DFT results

With r2SCAN and r2SCAN+rVV10, we obtain for Sr₂BiGaS₅ [Cmc2₁] (remark: signs depend on the cell's orientation) a r51 Pockels coefficient of -3.19 pm/V, a r23 Pockels coefficient of -2.86 pm/V, a r33 Pockels coefficient of -2.31 pm/V, a r13 Pockels coefficient of -1.23 pm/V and a r42 Pockels coefficient of -0.49 pm/V.